Simulation summary

HSE06@PBE gives the ordered Sn0.2Ge0.8Te(0 1 0) surface (Cm, #8) (thickness t = 6.3 Å) a CBM depth below vacuum of 4.12 eV.

EAM (force field) predicts that ordered Ti3Mo0.5W0.5Fe2 (I4/mmm, #139) has a transverse sound velocity vt of the polycrystalline aggregate of 2.974 km/s and an elastic Debye temperature θD of 402.3 K.

DFT-PBEsol gives a neutral Ga vacancy (site 2 of 8) in Ga8P7As (P3m1) (48-atom cell, from the pure elements) (remark: doubtful) an energy of formation of 4.21 eV.

vdW-DF2 gives TiNbCo2Cu (Pmc2_1, #26) (remark: doubtful: it includes the strain energy of another functional's geometry) a ΔEf of -0.09 eV per atom.

PET-MAD-S 1.6 (machine-learned potential) gives ScZrCu4Ga2 (P-6m2) an average volume per atom of 15.1 Å³/atom.

DFT-HSE06 gives Zn8AgSe9 (P1, #1) (closely spaced impurity pair) (remark: doubtful: it includes the strain energy of another functional's geometry) a pair association energy (negative favors association) of -0.289 eV.

DFT-r2SCAN gives Mg2CdHgTe2Se2 (P1) an average volume per atom of 30.9 Å³/atom.

DFT (LDA) gives Zn at the B position in SrB2F8 (C2/m, No. 12) (1 of 8 replaced) a net spin magnetisation per cell of 1 μB and a maximum local spin moment of 0.187 μB.